Calculated properties

Calculations on substitutional Ta on the Hf site (Ta_Hf) in Ag₂HfF₆ (P6̄2m) with r2SCAN with HSE06 band edges (remark: further charges may be stable) yield a classical activation energy for non-radiative capture of a hole by the defect with charge 0 of 1.17 eV.
Calculations on an O self-interstitial (Oᵢ) in BaNb₂O₆ (Pbam) with r2SCAN with HSE06 band edges yield a classical ΔE_b for nonradiative electron capture at charge -1 of 0.14 eV.
Calculations on substitutional Al on the Ti site (Al_Ti) in Sr₂TiO(PO₄)₂ (Cc) with r2SCAN with HSE06 band edges (remark: further charges may be stable) yield a classical ΔE_b for nonradiative electron capture at charge 0 of 0.21 eV.
Calculations on F on O's site in Sr2V2O7 (C2/m) (site 4i at 0.37 0 0.71) with r2SCAN with HSE06 band edges (remark: further charges may be stable) yield a classical activation energy for non-radiative capture of a hole by the defect with charge 0 of 1.08 eV.
Calculations on H on O's site in rutile TiO2 (P42/mnm) with DD-RSH-CAM (remark: further charges may be stable) yield a classical activation energy for non-radiative capture of a hole by the defect with charge 0 of 1.10 eV.
With r2SCAN with HSE06 band edges, we obtain for Nb on Ti's site in K2TiO3 (Cmcm) (remark: further charges may be stable) a classical activation energy for non-radiative capture of a hole by the defect with charge 0 of 2.56 eV.
With r2SCAN with HSE06 band edges, we obtain for N on O's site in Ba3(BO3)P (P63/mmc) (remark: further charges may be stable) a classical ΔE_b for nonradiative electron capture at charge 0 of 0.46 eV.
With r2SCAN+rVV10 with HSE06 band edges, we obtain for an O antisite on the Te site (O_Te) in Rb₅LiO₂Te (P4/mmm) a classical ΔE_b for nonradiative electron capture at charge +1 of 0.39 eV.
With r2SCAN with HSE06 band edges, we obtain for a vacancy on the O sublattice (V_O) in KLi₄NbO₅ (P1̄) (lattice site 2i, frac. coords [0.42, 0.71, 0.87]) a classical activation energy for non-radiative capture of a hole by the defect with charge +1 of 0.76 eV.
Calculations on substitutional Fe on the Hf site (Fe_Hf) in ferroelectric orthorhombic HfO₂ with r2SCAN with HSE06 band edges yield a classical activation energy for non-radiative capture of a hole by the defect with charge -2 of 2.39 eV.
Calculations on substitutional vanadium on the Sn site in TiSn₃O₈ (Immm) (site 2b, x/a = 0, y/b = 0.5, z/c = 0.5) with r2SCAN with HSE06 band edges yield a classical ΔE_b for nonradiative electron capture at charge +1 of 0.28 eV.
With r2SCAN with HSE06 band edges, we obtain for substitutional Cl on the O site (Cl_O) in beta-AgVO₃ (Cm) (on the 2a site, fractional coordinates 0.43, 0, 0.85) (remark: further charges may be stable) a classical activation energy for non-radiative capture of a hole by the defect with charge 0 of 0.55 eV.